Simulation summary

DFT (r2SCAN) predicts that Al<sub>6</sub>Cd<sub>2</sub>ZnW<sub>3</sub> in Fmmm, orthorhombic has an average distance from Cd to its 12 nearest neighbors of 2.825 Å.
DFT (r2SCAN) predicts that Ti8ZnCd in Cmmm has an average distance from Cd to its 12 nearest neighbors of 2.910 Å.